DFT results

| compound | symmetry | system | theory | result |
|---|---|---|---|---|
| ordered Ge0.125Si0.875C | P-4m2 | carriers: electrons | full matrix elements in PBEsol, on HSE06's bands | electron mobility from full matrix elements 2000 cm²/(V s) |
| Bi3Tl | R-3m | - | r²SCAN+rVV10 | magnetic moment 0.00 μB per atom |
| Be3TeSe2 | P31 | - | r²SCAN+rVV10 | volume 18.8 Å³ per atom |
| Hf5Si3 | I4/mcm | - | DFT-PBEsol | logarithmic mean energy of the phonons that couple 13.4 meV; London penetration depth without defects 101 nm; coherence length without defects 93 nm; spread of the superconducting gap over the Fermi surface 46 %; product of λ and the phonons' mean square energy 202 meV² |
| (0001) TaSi2P4 surface | P6_3/mmc | - | r²SCAN+D4 | work function 5.42 eV |
| stannite CdCu2GeTe4 | - | - | r²SCAN+rVV10 | bulk modulus 54 GPa |
| RhLa6O12 | R-3 | - | DFT-HSE06 | calculated band gap 1.48 eV |
| Be2PH | Cmcm | - | DFT-r2SCAN | formation energy -0.21 eV per atom |